First-principles data

alpha-cristobalite SiO₂ (101) surface carrying 4.9 × 10¹⁴ single silanols/cm², band of the bend of OH bonded to Si (mixed with the motion of the slab's own bonds; Si-O stretch of OH bonded to Si; the higher in wavenumber of 2 such; 3 modes per cell) at the reacting site before the step O-H* + HfCl4 → O-HfCl3* + HCl, 1.6 nm² cell
functional: rev-vdW-DF2
remark: not checked against measurements
IR intensity per cell with the field normal to the surface: 26 km/mol

clean p(2×2)-reconstructed Si(100) surface with asymmetric dimers, band of the C-H stretch of CH2 bonded to C and N (mixed with the symmetric C-H stretch of CH3 bonded to N; the lower in wavenumber of 2 such; 2 modes per cell) at the reacting site after the step Hf(NEtMe)4 → Hf(NEtMe)3* + NEtMe*, 1.2 nm² cell
functional: DFT-PBEsol
remark: not checked against measurements; the product may have lower forms; rough, from few k-points
IR band intensity per simulation cell (sum over both field directions parallel to the surface): 320 km/mol